Calculated properties

Compound  Symmetry  Theory  Result  measured
Cl6 Mg1 Mn1 Pb1  P-31c  r2SCAN+U+rVV10 shifted to the HSE06 gap  static refractive index n(0) 1.89; electronic contribution to the dielectric constant 3.56; n(589 nm) 1.93; double refraction at long wavelengths 0.000; birefringence at 589 nm 0.001; constringence 27  -
La2O2(SO4)  C2/c  r2SCAN shifted to the HSE06 gap  static refractive index n(0) 1.84; electronic contribution to the dielectric constant 3.38; n(589 nm) 1.86; double refraction at long wavelengths 0.033; birefringence at 589 nm 0.036; constringence 58  -
C$_{9}$H$_{9}$N$_{3}$O$_{2}$S$_{2}$  P-1  r2SCAN+rVV10 shifted to the HSE06 gap  static refractive index n(0) 1.81; electronic contribution to the dielectric constant 3.29; n(589 nm) 1.86; double refraction at long wavelengths 0.263; birefringence at 589 nm 0.297; constringence 24  -
C$_{5}$H$_{11}$MnNO$_{6}$  Cc  r2SCAN+U+rVV10 shifted to the HSE06 gap  static refractive index n(0) 1.56; electronic contribution to the dielectric constant 2.43; n(589 nm) 1.57; double refraction at long wavelengths 0.050; birefringence at 589 nm 0.053; constringence 56  -
F10 Fr1 La3  Fm-3m  r2SCAN shifted to the HSE06 gap  static refractive index n(0) 1.56; electronic contribution to the dielectric constant 2.43; n(589 nm) 1.57; constringence 90; photon energy at which the direct absorption coefficient reaches 1 μm⁻¹ 9.02 eV; computed absorption edge offset above E$_{g}$ 0.11 eV  -
Gd1 O19 Ta7  P-6c2  r2SCAN shifted to the HSE06 gap  static refractive index n(0) 2.16; electronic contribution to the dielectric constant 4.64; n(589 nm) 2.21; double refraction at long wavelengths 0.061; birefringence at 589 nm 0.072; constringence 29  -
chalcopyrite MgSnP$_{2}$  -  r2SCAN shifted to the HSE06 gap  static refractive index n(0) 2.84; electronic contribution to the dielectric constant 8.07; n(589 nm) 3.28; double refraction at long wavelengths 0.035; birefringence at 589 nm 0.115; photon energy at which the direct absorption coefficient reaches 1 μm⁻¹ 2.19 eV  -
Ce1 I6 K1 Li2  R3  r2SCAN+U shifted to the HSE06 gap  static refractive index n(0) 1.81; electronic contribution to the dielectric constant 3.29; n(589 nm) 1.85; double refraction at long wavelengths 0.007; birefringence at 589 nm 0.008; constringence 32  -
Ba1 O6 Ru1 Ta1  P312  r2SCAN shifted to the HSE06 gap  static refractive index n(0) 2.12; electronic contribution to the dielectric constant 4.49; n(589 nm) 2.22; double refraction at long wavelengths 0.172; birefringence at 589 nm 0.231; constringence 12  -
In10 S14 Sn1  Pm  r2SCAN shifted to the HSE06 gap  static refractive index n(0) 2.76; electronic contribution to the dielectric constant 7.63; n(589 nm) 3.11; double refraction at long wavelengths 0.067; birefringence at 589 nm 0.140; photon energy at which the direct absorption coefficient reaches 1 μm⁻¹ 1.88 eV  -
Bi2 Cs3 Pm1 Te6  C2/m  r2SCAN+rVV10 shifted to the HSE06 gap  static refractive index n(0) 2.95; electronic contribution to the dielectric constant 8.73; n(589 nm) 3.65; double refraction at long wavelengths 0.279; birefringence at 589 nm 0.686; photon energy at which the direct absorption coefficient reaches 1 μm⁻¹ 2.46 eV  -
Al1 Au1 S2  C2/c  r2SCAN+rVV10 shifted to the HSE06 gap  static refractive index n(0) 2.20; electronic contribution to the dielectric constant 4.85; n(589 nm) 2.29; double refraction at long wavelengths 0.319; birefringence at 589 nm 0.348; constringence 19  -
K1 Na1 O7 S2  P-1  r2SCAN shifted to the HSE06 gap  static refractive index n(0) 1.55; electronic contribution to the dielectric constant 2.39; n(589 nm) 1.56; double refraction at long wavelengths 0.006; birefringence at 589 nm 0.006; constringence 81  -
NaIn3Cr2Cl9  C2/m  r2SCAN+U+rVV10 shifted to the HSE06 gap  static refractive index n(0) 2.75; electronic contribution to the dielectric constant 7.58; n(589 nm) 1.90; double refraction at long wavelengths 1.290; birefringence at 589 nm 0.938; photon energy at which the direct absorption coefficient reaches 1 μm⁻¹ 0.54 eV  -
Ag1 S3 Sn1 Y1  Pnma  r2SCAN shifted to the HSE06 gap  static refractive index n(0) 2.83; electronic contribution to the dielectric constant 7.99; n(589 nm) 3.24; double refraction at long wavelengths 0.204; birefringence at 589 nm 0.427; photon energy at which the direct absorption coefficient reaches 1 μm⁻¹ 1.95 eV  -
La1 O2 Te1 Y1  I4mm  r2SCAN shifted to the HSE06 gap  static refractive index n(0) 2.49; electronic contribution to the dielectric constant 6.22; n(589 nm) 2.68; double refraction at long wavelengths 0.188; birefringence at 589 nm 0.284; photon energy at which the direct absorption coefficient reaches 1 μm⁻¹ 3.04 eV  -
C$_{11}$H$_{13}$NO$_{3}$  P2$_{1}$  r2SCAN+rVV10 shifted to the HSE06 gap  static refractive index n(0) 1.72; electronic contribution to the dielectric constant 2.96; n(589 nm) 1.77; double refraction at long wavelengths 0.022; birefringence at 589 nm 0.054; constringence 18  -
Cl6 Mn1 Na1 Rb3  R-3m  r2SCAN+U+rVV10 shifted to the HSE06 gap  static refractive index n(0) 1.59; electronic contribution to the dielectric constant 2.52; n(589 nm) 1.61; double refraction at long wavelengths 0.000; birefringence at 589 nm 0.000; constringence 45  -
Bi2 Ca1 Mn2  P-3m1  r2SCAN+rVV10 shifted to the HSE06 gap  static refractive index n(0) 3.50; electronic contribution to the dielectric constant 12.2; n(589 nm) 4.15; double refraction at long wavelengths 0.074; birefringence at 589 nm 0.870; photon energy at which the direct absorption coefficient reaches 1 μm⁻¹ 1.24 eV  -
Ag4 Cd1 Ge2 S7  Cc  r2SCAN shifted to the HSE06 gap  static refractive index n(0) 2.50; electronic contribution to the dielectric constant 6.25; n(589 nm) 2.81; double refraction at long wavelengths 0.062; birefringence at 589 nm 0.135; photon energy at which the direct absorption coefficient reaches 1 μm⁻¹ 1.96 eV  -
zinc-blende cadmium telluride  -  r2SCAN shifted to the HSE06 gap with spin–orbit coupling  static refractive index n(0) 2.69; electronic contribution to the dielectric constant 7.23; n(589 nm) 3.05; photon energy at which the direct absorption coefficient reaches 1 μm⁻¹ 1.43 eV; computed absorption edge offset above E$_{g}$ 0.12 eV; photon energy at which the direct absorption coefficient reaches 10 μm⁻¹ 2.54 eV  refractive index = 2.67 (at 2000 nm), electronic permittivity = 7.3 (single crystal, 293 K, polished on cloth, infrared reflectivity)
SrI$_{2}$ (strontium iodide)  Pbca  r2SCAN+rVV10 shifted to the HSE06 gap  static refractive index n(0) 1.97; electronic contribution to the dielectric constant 3.87; n(589 nm) 2.02; double refraction at long wavelengths 0.013; birefringence at 589 nm 0.013; constringence 24  SrI2 (Pbca): refractive index = 2.05 (at 435 nm, Eu-doped scintillator, at emission maximum)
Cs2 Np3 O12 Rb1  R-3m  r2SCAN shifted to the HSE06 gap with spin–orbit coupling  static refractive index n(0) 2.05; electronic contribution to the dielectric constant 4.18; n(589 nm) 2.18; double refraction at long wavelengths 0.137; birefringence at 589 nm 0.266; photon energy at which the direct absorption coefficient reaches 1 μm⁻¹ 2.59 eV  -
Bi4V2O11  P1  r2SCAN shifted to the HSE06 gap with spin–orbit coupling  static refractive index n(0) 2.13; electronic contribution to the dielectric constant 4.55; n(589 nm) 2.22; double refraction at long wavelengths 0.094; birefringence at 589 nm 0.107; constringence 18  Bi2VO5.5 (alloy): refractive index = 2.42 (visible range, exact wavelength not stated; sol-gel film annealed at 650 C, spectroscopic ellipsometry)
Bi1 Li5 O8 Si2  C2  r2SCAN shifted to the HSE06 gap with spin–orbit coupling  static refractive index n(0) 1.83; electronic contribution to the dielectric constant 3.34; n(589 nm) 1.89; double refraction at long wavelengths 0.051; birefringence at 589 nm 0.060; constringence 15  -
Mn1 O6 Sn1 Sr2  Fm-3m  r2SCAN+U shifted to the HSE06 gap  static refractive index n(0) 2.19; electronic contribution to the dielectric constant 4.78; n(589 nm) 2.30; photon energy at which the direct absorption coefficient reaches 1 μm⁻¹ 3.15 eV; computed absorption edge offset above E$_{g}$ 1.08 eV; photon energy at which the direct absorption coefficient reaches 10 μm⁻¹ 3.62 eV  -
Br5 Cs2 Mg1 Rb1  Immm  r2SCAN+rVV10 shifted to the HSE06 gap  static refractive index n(0) 1.69; electronic contribution to the dielectric constant 2.85; n(589 nm) 1.72; double refraction at long wavelengths 0.020; birefringence at 589 nm 0.022; constringence 37  -
Bi2 F1 O5 Ta1  Pca2$_{1}$  r2SCAN shifted to the HSE06 gap with spin–orbit coupling  static refractive index n(0) 2.27; electronic contribution to the dielectric constant 5.14; n(589 nm) 2.34; double refraction at long wavelengths 0.115; birefringence at 589 nm 0.128; constringence 23  -
Bi14 Mo1 O24  P1  r2SCAN shifted to the HSE06 gap  static refractive index n(0) 2.28; electronic contribution to the dielectric constant 5.18; n(589 nm) 2.37; double refraction at long wavelengths 0.013; birefringence at 589 nm 0.015; constringence 18  -
F5 Mo1 O1 Rb2  I4mm  r2SCAN+U shifted to the HSE06 gap  static refractive index n(0) 1.57; electronic contribution to the dielectric constant 2.47; n(589 nm) 1.59; double refraction at long wavelengths 0.156; birefringence at 589 nm 0.173; constringence 42  -
Ga1 Li2 O4 Tl1  I-42m  r2SCAN shifted to the HSE06 gap  static refractive index n(0) 1.99; electronic contribution to the dielectric constant 3.95; n(589 nm) 2.11; double refraction at long wavelengths 0.039; birefringence at 589 nm 0.025; photon energy at which the direct absorption coefficient reaches 1 μm⁻¹ 2.63 eV  -
Li$_{2}$SrGeO$_{4}$ (lithium strontium germanate)  P3$_{1}$21  r2SCAN shifted to the HSE06 gap  static refractive index n(0) 1.71; electronic contribution to the dielectric constant 2.93; n(589 nm) 1.73; double refraction at long wavelengths 0.002; birefringence at 589 nm 0.003; constringence 52  -